First-principles data

clean m-HfO2(-111), surface O atom (bonded to 2 Hf, and to B of the adsorbate; level with the adsorbate-free surface's top heavy atom) beside intact adsorbed BCl3, adsorption density 0.76 nm⁻²
functional: r2SCAN+rVV10
shortest bond length O-Hf: 2.10 Å
longest bond length O-Hf: 2.19 Å
bond length O-B (to the adsorbate): 1.37 Å